Simulation summary

Formula  Space group  Method  Result
ZnNiF4  Cmmm  r²SCAN+U  electron density-of-states effective mass 0.48 m0; effective density of states for electrons at T = 300 K 8.3e+18 per cm³; energy separation to the next conduction band of the same spin 0.50 eV; valence-band hole effective mass 2.1 m0; hole density-of-states effective mass 2.1 m0; effective density of states in the valence band at 300 K 7.4e+19 per cm³
Na3RaAs2  Immm  r²SCAN+rVV10  electron density-of-states effective mass 0.59 m0; effective density of states for electrons at T = 300 K 1.1e+19 per cm³; splitting between the lowest and second-lowest conduction bands 0.62 eV; valence-band hole effective mass 0.95 m0; hole density-of-states effective mass 2.3 m0; effective density of states in the valence band at 300 K 8.5e+19 per cm³
Na4NdPu3S8  R-3m  r²SCAN  electron density-of-states effective mass 15 m0; effective density of states for electrons at T = 300 K 1.5e+21 per cm³; energy separation to the next conduction band of the same spin 0.00 eV; exchange splitting between the conduction band minima of the two spin channels 0.78 eV; valence-band hole effective mass 45 m0; hole density-of-states effective mass 16 m0
cubic YOF  F-43m  r²SCAN  electron density-of-states effective mass 4.4 m0; effective density of states for electrons at T = 300 K 2.3e+20 per cm³; splitting between the lowest and second-lowest conduction bands 1.78 eV; valence-band hole effective mass 4.0 m0; hole density-of-states effective mass 23 m0; effective density of states in the valence band at 300 K 2.8e+21 per cm³
RbSrFe2Br8  P1  r²SCAN+U+rVV10  electron density-of-states effective mass 13 m0; effective density of states for electrons at T = 300 K 1.2e+21 per cm³; energy separation to the next conduction band of the same spin 0.01 eV; valence-band hole effective mass 29 m0; hole density-of-states effective mass 12 m0; effective density of states in the valence band at 300 K 9.8e+20 per cm³
AcGa(PO4)2  P-3  r²SCAN  electron density-of-states effective mass 0.45 m0; effective density of states for electrons at T = 300 K 7.6e+18 per cm³; splitting between the lowest and second-lowest conduction bands 1.71 eV; valence-band hole effective mass 2.1 m0; hole density-of-states effective mass 3.8 m0; effective density of states in the valence band at 300 K 1.8e+20 per cm³
LiFe(HPO3)2  I-42d  r²SCAN+U  electron density-of-states effective mass 23 m0; effective density of states for electrons at T = 300 K 2.8e+21 per cm³; energy separation to the next conduction band of the same spin 0.00 eV; valence-band hole effective mass 11 m0; hole density-of-states effective mass 11 m0; effective density of states in the valence band at 300 K 8.5e+20 per cm³
AgCrTiS4  Cm  r²SCAN  electron density-of-states effective mass 1.4 m0; effective density of states for electrons at T = 300 K 4.3e+19 per cm³; energy separation to the next conduction band of the same spin 0.07 eV; valence-band hole effective mass 0.76 m0; hole density-of-states effective mass 2.0 m0; effective density of states in the valence band at 300 K 6.9e+19 per cm³
Cs2AgBr3Cl  Amm2  r²SCAN+rVV10  electron density-of-states effective mass 9.7 m0; effective density of states for electrons at T = 300 K 7.5e+20 per cm³; energy separation to the next conduction band of the same spin 2.79 eV; valence-band hole effective mass 4.3 m0; hole density-of-states effective mass 8.8 m0; effective density of states in the valence band at 300 K 6.6e+20 per cm³
RbLi2PbF5  P4/mmm  r²SCAN  electron density-of-states effective mass 3.6 m0; effective density of states for electrons at T = 300 K 1.7e+20 per cm³; splitting between the lowest and second-lowest conduction bands 1.94 eV; valence-band hole effective mass 4.3 m0; hole density-of-states effective mass 10 m0; effective density of states in the valence band at 300 K 8.2e+20 per cm³
Ba3Si6O12N2  P-3  r²SCAN  electron density-of-states effective mass 0.52 m0; effective density of states for electrons at T = 300 K 9.4e+18 per cm³; splitting between the lowest and second-lowest conduction bands 1.31 eV; valence-band hole effective mass 3.0 m0; hole density-of-states effective mass 3.2 m0; effective density of states in the valence band at 300 K 1.4e+20 per cm³
spinel CdGa2O4  Fd-3m  r²SCAN  electron density-of-states effective mass 0.24 m0; effective density of states for electrons at T = 300 K 2.9e+18 per cm³; splitting between the lowest and second-lowest conduction bands 4.21 eV; valence-band hole effective mass 1.7 m0; hole density-of-states effective mass 13 m0; effective density of states in the valence band at 300 K 1.2e+21 per cm³
Cs3Y3PuS8  R-3m  r²SCAN+rVV10  electron density-of-states effective mass 6.2 m0; effective density of states for electrons at T = 300 K 3.9e+20 per cm³; energy separation to the next conduction band of the same spin 0.09 eV; exchange splitting between the conduction band minima of the two spin channels 1.14 eV; valence-band hole effective mass 2.1 m0; hole density-of-states effective mass 2.0 m0
FeIn(BO3)2  R-3  r²SCAN+U  electron density-of-states effective mass 18 m0; effective density of states for electrons at T = 300 K 1.9e+21 per cm³; energy separation to the next conduction band of the same spin 0.00 eV; valence-band hole effective mass 2.0 m0; hole density-of-states effective mass 2.5 m0; effective density of states in the valence band at 300 K 1e+20 per cm³
RbAuInCl6  C2  r²SCAN+rVV10  electron density-of-states effective mass 8.4 m0; effective density of states for electrons at T = 300 K 6.1e+20 per cm³; energy separation to the next conduction band of the same spin 1.80 eV; valence-band hole effective mass 24 m0; hole density-of-states effective mass 14 m0; effective density of states in the valence band at 300 K 1.2e+21 per cm³
Na2TlBiCl6  R3  r²SCAN+rVV10  electron density-of-states effective mass 12 m0; effective density of states for electrons at T = 300 K 1e+21 per cm³; splitting between the lowest and second-lowest conduction bands 0.02 eV; valence-band hole effective mass 1.9 m0; hole density-of-states effective mass 1.8 m0; effective density of states in the valence band at 300 K 5.9e+19 per cm³
C28H32MnN10O8  P-1  r²SCAN+rVV10  electron density-of-states effective mass 10 m0; effective density of states for electrons at T = 300 K 7.9e+20 per cm³; energy separation to the next conduction band of the same spin 0.01 eV; exchange splitting between the conduction band minima of the two spin channels 0.01 eV; hole density-of-states effective mass 12 m0; effective density of states in the valence band at 300 K 1.1e+21 per cm³
C4H9NO2  C2/c  r²SCAN+rVV10  electron density-of-states effective mass 10 m0; effective density of states for electrons at T = 300 K 8.5e+20 per cm³; splitting between the lowest and second-lowest conduction bands 0.00 eV; valence-band hole effective mass 4.6 m0; hole density-of-states effective mass 6.6 m0; effective density of states in the valence band at 300 K 4.3e+20 per cm³
3R-TaS2  -  r²SCAN+rVV10  electron density-of-states effective mass 3.1 m0; effective density of states for electrons at T = 300 K 1.4e+20 per cm³; energy separation to the next conduction band of the same spin 0.20 eV; valence-band hole effective mass 1.5 m0; hole density-of-states effective mass 5.1 m0; effective density of states in the valence band at 300 K 2.9e+20 per cm³
Sr2CmSbO6  P21/c  r²SCAN  electron density-of-states effective mass 0.41 m0; effective density of states for electrons at T = 300 K 6.6e+18 per cm³; energy separation to the next conduction band of the same spin 0.40 eV; valence-band hole effective mass 2.2 m0; hole density-of-states effective mass 3.7 m0; effective density of states in the valence band at 300 K 1.8e+20 per cm³
Ca2Ge(PO4)2·2H2O  P-1  r²SCAN  electron density-of-states effective mass 2.4 m0; effective density of states for electrons at T = 300 K 9.4e+19 per cm³; splitting between the lowest and second-lowest conduction bands 0.57 eV; valence-band hole effective mass 2.2 m0; hole density-of-states effective mass 4.5 m0; effective density of states in the valence band at 300 K 2.4e+20 per cm³
CaSn4Te5  Immm  r²SCAN+rVV10  electron density-of-states effective mass 0.62 m0; effective density of states for electrons at T = 300 K 1.2e+19 per cm³; splitting between the lowest and second-lowest conduction bands 0.00 eV; valence-band hole effective mass 0.090 m0; hole density-of-states effective mass 0.14 m0; effective density of states in the valence band at 300 K 1.4e+18 per cm³
AgAuSe  Cmcm  r²SCAN  electron density-of-states effective mass 0.46 m0; effective density of states for electrons at T = 300 K 7.7e+18 per cm³; splitting between the lowest and second-lowest conduction bands 0.59 eV; valence-band hole effective mass 0.60 m0; hole density-of-states effective mass 0.82 m0; effective density of states in the valence band at 300 K 1.9e+19 per cm³
WMo2Se4S2  P3m1  r²SCAN+rVV10  electron density-of-states effective mass 1.1 m0; effective density of states for electrons at T = 300 K 3e+19 per cm³; splitting between the lowest and second-lowest conduction bands 0.59 eV; valence-band hole effective mass 1.0 m0; hole density-of-states effective mass 0.93 m0; effective density of states in the valence band at 300 K 2.3e+19 per cm³